Relaxed structures from a DFT study of the reaction O-InMe2* + O3 → O-InMe(CH2-OOOH)* (oxidant's insertion; following O-H* + InMe3 → O-InMe2* + CH4; the grafted In is bonded to one O and one OH of the surface) on hydroxylated bixbyite In2O3(111), with 3.4 bridging OH per nm²

They can include metastable forms and reference structures, such as a clean host or a free molecule. Learned potentials proposed many of the starting structures, and made any amorphous part.

A slab (C2H17In49O81), relaxed in r2SCAN+rVV10 with the first 49 atoms held:
149
Lattice="14.3236 0 0 -7.1618 12.4046 0 0 0 27.5" pbc="T T F"
H 4.276 0.312 6.001
H 11.913 3.546 6
H 5.291 8.563 6
H 0.086 6.326 6.257
H -1.729 9.163 6.256
H 1.632 9.319 6.257
O 4.125 0.157 6.938
O 12.12 3.493 6.937
O 5.232 8.755 6.94
O -0.043 6.332 7.211
O 1.694 9.202 7.21
O -1.659 9.272 7.21
O 3.449 5.996 7.622
O -3.696 6.416 7.621
O 0.241 12.394 7.621
O 8.838 3.029 7.812
O 5.363 3.233 7.812
O 7.277 6.14 7.812
O 10.528 0.13 7.859
O 2.008 3.218 7.858
O 8.942 9.052 7.859
In -1.904 5.331 8.169
In 3.492 8.091 8.17
In -1.595 11.385 8.169
In 3.666 1.933 8.328
In 7.031 1.986 8.265
In 10.812 2.209 8.328
In 9.084 5.096 8.264
In 5.364 5.319 8.264
In 7 8.26 8.328
In -0.003 8.269 8.389
In 1.7 5.216 8.525
In -3.497 8.32 8.525
In 1.79 11.269 8.525
In 0.347 2.245 8.673
In -5.394 10.978 8.673
In 5.04 11.583 8.672
O 1.87 0.644 8.817
O 12.826 1.298 8.816
O 6.782 10.46 8.818
O -0.257 4.351 9.133
O 3.517 10.007 9.134
O -3.268 10.448 9.133
O 5.279 0.783 9.196
O 11.002 4.181 9.196
O 5.198 7.437 9.195
O -1.653 7.294 9.305
O 1.667 7.327 9.305
O -0.021 10.185 9.306
O 7.325 2.227 10.338
O 5.447 4.94 10.328
O 8.723 5.189 10.339
O 10.544 1.833 10.548
O 3.472 2.352 10.525
O 7.451 8.203 10.52
O 1.941 4.89 10.685
O -3.901 8.277 10.694
O 1.955 11.653 10.704
O 0.299 2.03 10.839
O -5.549 11.14 10.835
O 5.265 11.645 10.843
In 2.048 0.87 11.175
In 5.387 1.311 11.188
In 12.549 1.352 11.151
In 10.498 4.037 11.211
In 5.563 7.076 11.211
In 6.897 10.177 11.167
In 0.002 4.148 11.307
In -3.572 10.339 11.309
In 3.577 10.33 11.309
In 7.159 4.117 11.365
In 0.268 10.482 11.439
In 8.771 1.184 11.531
In 3.811 4.229 11.466
In 1.779 6.932 11.454
In 8.904 6.98 11.466
In -2.061 7.389 11.462
O -0.291 6.259 11.773
O 1.861 9.033 11.776
O -1.588 9.537 11.785
O -1.927 3.402 11.926
O 5.196 9.043 11.959
O -3.267 12.395 11.954
O 6.854 0.054 12.084
O 10.829 5.924 12.138
O 3.757 6.435 12.128
O 5.595 3.042 12.387
O 8.886 3.26 12.392
O 6.991 6.015 12.371
O 1.622 0.963 13.314
O 12.68 0.969 13.269
O 7.256 10.438 13.274
O 0.275 3.965 13.475
O 3.31 4.087 13.466
O 8.999 7.468 13.472
O -3.862 10.185 13.463
O 3.553 10.674 13.453
O 9.06 0.743 13.638
O 1.486 7.005 13.805
O -1.862 7.621 13.79
In 2.104 9.104 13.949
O 0.366 10.265 13.898
In -0.34 6.039 13.959
In -1.779 9.678 13.968
In -1.67 3.07 14.093
In 5.37 9.485 14.129
In -3.736 12.339 14.118
In 7.126 0.077 14.203
In 7.147 12.36 14.239
In 3.49 6.08 14.33
In 10.65 6.342 14.34
In 10.962 0.176 14.419
In 7.278 6.275 14.443
In 1.873 2.934 14.473
In 8.952 2.947 14.477
In 5.187 3.196 14.455
In 8.781 9.299 14.455
O -1.998 5.066 14.772
O 3.792 8.17 14.767
O -1.85 11.614 14.783
O 7.008 2.133 14.894
O 8.947 5.036 14.886
O 5.455 5.255 14.89
O 3.657 1.844 15.029
O 10.896 2.295 14.966
O 6.901 8.286 15.067
O 5.553 11.377 15.292
O 0.016 1.957 15.382
O -5.455 11.384 15.39
O 2.168 4.803 15.683
O -4.079 8.13 15.668
H -0.148 1.941 16.333
O 3.008 11.911 16.335
H -5.432 11.4 16.355
H 2.28 4.804 16.638
H -4.264 8.044 16.61
H 7.282 8.65 16.575
H 9.736 0.235 16.792
H 4.769 8.572 17.245
In 4.913 11.376 17.332
O 7.865 8.868 17.379
H 12.349 1.668 17.493
C 4.852 9.314 18.048
C 12.726 0.869 18.137
O 7.124 9.815 18.137
H -0.505 0.895 18.182
O 6.042 9.12 18.816
H 4.038 9.167 18.762
H 12.355 1.038 19.148

A slab (C2H17In49O81), relaxed in r2SCAN+rVV10 with the first 49 atoms held:
149
Lattice="14.3236 0 0 -7.1618 12.4046 0 0 0 27.5" pbc="T T F"
H 4.276 0.312 6.001
H 11.913 3.546 6
H 5.291 8.563 6
H 0.086 6.326 6.257
H -1.729 9.163 6.256
H 1.632 9.319 6.257
O 4.125 0.157 6.938
O 12.12 3.493 6.937
O 5.232 8.755 6.94
O -0.043 6.332 7.211
O 1.694 9.202 7.21
O -1.659 9.272 7.21
O 3.449 5.996 7.622
O -3.696 6.416 7.621
O 0.241 12.394 7.621
O 8.838 3.029 7.812
O 5.363 3.233 7.812
O 7.277 6.14 7.812
O 10.528 0.13 7.859
O 2.008 3.218 7.858
O 8.942 9.052 7.859
In -1.904 5.331 8.169
In 3.492 8.091 8.17
In -1.595 11.385 8.169
In 3.666 1.933 8.328
In 7.031 1.986 8.265
In 10.812 2.209 8.328
In 9.084 5.096 8.264
In 5.364 5.319 8.264
In 7 8.26 8.328
In -0.003 8.269 8.389
In 1.7 5.216 8.525
In -3.497 8.32 8.525
In 1.79 11.269 8.525
In 0.347 2.245 8.673
In -5.394 10.978 8.673
In 5.04 11.583 8.672
O 1.87 0.644 8.817
O 12.826 1.298 8.816
O 6.782 10.46 8.818
O -0.257 4.351 9.133
O 3.517 10.007 9.134
O -3.268 10.448 9.133
O 5.279 0.783 9.196
O 11.002 4.181 9.196
O 5.198 7.437 9.195
O -1.653 7.294 9.305
O 1.667 7.327 9.305
O -0.021 10.185 9.306
O 7.328 2.224 10.337
O 5.451 4.941 10.326
O 8.722 5.185 10.338
O 3.478 2.348 10.526
O 7.449 8.207 10.524
O 10.543 1.831 10.558
O 1.948 4.89 10.684
O -3.912 8.266 10.686
O 1.951 11.651 10.708
O 0.305 2.034 10.839
O -5.556 11.143 10.835
O 5.262 11.652 10.847
In 12.556 1.359 11.138
In 2.054 0.871 11.173
In 5.402 1.298 11.196
In 10.495 4.03 11.208
In 5.567 7.078 11.212
In 6.892 10.182 11.168
In 0.011 4.156 11.302
In -3.588 10.33 11.305
In 3.573 10.329 11.312
In 7.157 4.116 11.361
In 8.763 1.175 11.546
In 3.818 4.225 11.465
In 1.791 6.934 11.452
In 8.9 6.974 11.464
In -2.065 7.386 11.453
In 0.262 10.48 11.457
O -0.285 6.264 11.771
O 1.885 9.025 11.769
O -1.616 9.534 11.757
O -1.918 3.408 11.915
O -3.264 12.387 11.949
O 5.197 9.048 11.959
O 6.871 0.072 12.124
O 10.835 5.911 12.135
O 3.767 6.425 12.127
O 5.598 3.041 12.385
O 8.88 3.256 12.389
O 6.996 6.016 12.374
O 1.63 0.97 13.315
O 12.712 0.991 13.268
O 7.243 10.463 13.279
O 0.287 3.972 13.476
O 3.32 4.082 13.466
O 9.022 7.466 13.467
O -3.893 10.184 13.464
O 3.557 10.685 13.465
O 9.092 0.742 13.663
O 1.496 7.003 13.807
O -1.871 7.621 13.776
O 0.329 10.233 13.763
In -1.8 9.676 13.941
In -0.333 6.061 13.956
In 2.089 9.101 13.959
In -1.647 3.111 14.072
In 5.375 9.466 14.133
In -3.722 12.336 14.107
In 7.16 12.365 14.246
In 7.171 0.015 14.278
In 3.503 6.073 14.326
In 10.655 6.337 14.328
In 11.009 0.206 14.355
In 7.274 6.297 14.449
In 1.887 2.933 14.468
In 8.932 2.961 14.467
In 5.204 3.182 14.455
In 8.751 9.285 14.455
O -1.976 5.091 14.791
O 3.797 8.158 14.752
O -1.856 11.593 14.786
O 7.019 2.112 14.905
O 10.912 2.376 14.921
O 8.943 5.046 14.894
O 5.464 5.243 14.897
O 3.665 1.837 15.034
O 6.915 8.299 15.051
O 5.523 11.391 15.308
O 0.03 1.952 15.399
O -5.458 11.393 15.407
O 2.177 4.794 15.687
O -4.085 8.126 15.679
O 2.07 10.403 16.079
O 1.202 11.529 16.323
H -0.085 1.943 16.356
H -5.386 11.505 16.361
H 10.658 1.32 16.548
H 1.943 12.209 16.546
O 10.504 0.358 16.575
H 2.304 4.793 16.64
H -4.159 8.016 16.631
H 4.095 8.78 17.135
O 2.253 9.692 17.341
In 4.868 11.426 17.329
C 3.644 9.625 17.663
H 0.13 0.125 17.928
C 13.474 0.218 18.401
H 13.155 1.261 18.359
H 3.624 9.423 18.738
H 6.41 12.34 19.448

A slab (C2H17In49O81), relaxed in r2SCAN+rVV10 with the first 49 atoms held:
149
Lattice="14.3236 0 0 -7.1618 12.4046 0 0 0 27.5" pbc="T T F"
H 4.276 0.312 6.001
H 11.913 3.546 6
H 5.291 8.563 6
H 0.086 6.326 6.257
H -1.729 9.163 6.256
H 1.632 9.319 6.257
O 4.125 0.157 6.938
O 12.12 3.493 6.937
O 5.232 8.755 6.94
O -0.043 6.332 7.211
O 1.694 9.202 7.21
O -1.659 9.272 7.21
O 3.449 5.996 7.622
O -3.696 6.416 7.621
O 0.241 12.394 7.621
O 8.838 3.029 7.812
O 5.363 3.233 7.812
O 7.277 6.14 7.812
O 10.528 0.13 7.859
O 2.008 3.218 7.858
O 8.942 9.052 7.859
In -1.904 5.331 8.169
In 3.492 8.091 8.17
In -1.595 11.385 8.169
In 3.666 1.933 8.328
In 7.031 1.986 8.265
In 10.812 2.209 8.328
In 9.084 5.096 8.264
In 5.364 5.319 8.264
In 7 8.26 8.328
In -0.003 8.269 8.389
In 1.7 5.216 8.525
In -3.497 8.32 8.525
In 1.79 11.269 8.525
In 0.347 2.245 8.673
In -5.394 10.978 8.673
In 5.04 11.583 8.672
O 1.87 0.644 8.817
O 12.826 1.298 8.816
O 6.782 10.46 8.818
O -0.257 4.351 9.133
O 3.517 10.007 9.134
O -3.268 10.448 9.133
O 5.279 0.783 9.196
O 11.002 4.181 9.196
O 5.198 7.437 9.195
O -1.653 7.294 9.305
O 1.667 7.327 9.305
O -0.021 10.185 9.306
O 7.328 2.224 10.337
O 5.451 4.941 10.326
O 8.723 5.184 10.338
O 3.478 2.349 10.526
O 7.449 8.207 10.524
O 10.543 1.831 10.558
O 1.948 4.89 10.684
O -3.912 8.267 10.686
O 1.951 11.651 10.707
O 0.305 2.034 10.839
O -5.556 11.143 10.835
O 5.261 11.652 10.847
In 12.556 1.359 11.138
In 2.054 0.871 11.172
In 5.402 1.299 11.195
In 10.495 4.03 11.208
In 5.567 7.078 11.211
In 6.892 10.182 11.167
In 0.011 4.156 11.302
In -3.588 10.33 11.305
In 3.573 10.329 11.312
In 7.157 4.116 11.361
In 8.763 1.175 11.545
In 3.818 4.225 11.464
In 1.791 6.934 11.452
In 8.9 6.974 11.464
In -2.065 7.386 11.453
In 0.262 10.479 11.456
O -0.285 6.264 11.772
O 1.885 9.025 11.77
O -1.616 9.534 11.757
O -1.918 3.408 11.915
O -3.264 12.387 11.949
O 5.197 9.047 11.958
O 6.87 0.072 12.123
O 10.835 5.911 12.135
O 3.766 6.425 12.127
O 5.598 3.041 12.386
O 8.88 3.256 12.389
O 6.996 6.016 12.374
O 1.631 0.97 13.315
O 12.712 0.99 13.268
O 7.243 10.463 13.279
O 0.287 3.972 13.476
O 3.321 4.082 13.466
O 9.022 7.466 13.467
O -3.893 10.184 13.465
O 3.557 10.685 13.465
O 9.092 0.741 13.663
O 1.496 7.003 13.808
O -1.871 7.622 13.776
O 0.329 10.234 13.764
In -1.8 9.677 13.941
In -0.333 6.062 13.956
In 2.089 9.101 13.96
In -1.647 3.111 14.072
In 5.376 9.465 14.131
In -3.723 12.337 14.107
In 7.161 12.365 14.244
In 7.169 0.016 14.275
In 3.503 6.073 14.325
In 10.655 6.337 14.328
In 11.008 0.206 14.354
In 7.274 6.296 14.449
In 1.887 2.933 14.468
In 8.932 2.96 14.467
In 5.203 3.182 14.455
In 8.752 9.284 14.455
O -1.976 5.091 14.792
O 3.798 8.157 14.751
O -1.856 11.593 14.786
O 7.018 2.112 14.905
O 10.911 2.375 14.921
O 8.943 5.046 14.895
O 5.464 5.243 14.898
O 3.664 1.837 15.036
O 6.916 8.299 15.051
O 5.524 11.389 15.306
O 0.029 1.951 15.399
O -5.458 11.394 15.407
O 2.178 4.795 15.686
O -4.085 8.126 15.679
O 2.075 10.396 16.082
O 1.207 11.522 16.325
H -0.086 1.944 16.356
H -5.386 11.506 16.361
H 1.946 12.202 16.548
O 10.509 0.354 16.576
H 10.663 1.316 16.552
H 2.306 4.794 16.639
H -4.163 8.014 16.631
H 4.098 8.77 17.157
O 2.257 9.685 17.347
In 4.871 11.417 17.324
C 3.645 9.621 17.675
H 0.13 0.114 17.938
C 13.476 0.189 18.417
H 13.151 1.232 18.402
H 3.624 9.436 18.753
H 6.415 12.283 19.455
